{"formula": "Ag5Pd4", "sg": "I4/mmm, No. 139", "case": "(001)-oriented surface, 4.0 Å film", "xc": "DFT (PBEsol)", "E_vac − E_F [eV]": 4.85}
{"formula": "NbMo", "sg": "P4/nmm", "case": "(100) surface, 6.8 Å film", "xc": "vdW-DF3-opt2", "E_vac − E_F [eV]": 4.79}